With LAK on r2SCAN geometries, we obtain for a Ga atom (bonded to 4 O at 1.81 to 1.88 Å) (the 3rd highest in coupling of 4 such) in low-density amorphous InGaZnO$_4$ (5.24 g/cm³) (pristine structure from quench run 3) (remark: such values missed their lab check; a learned potential made the glass) a ⁷¹Ga quadrupolar coupling constant C_Q of -11.8 MHz.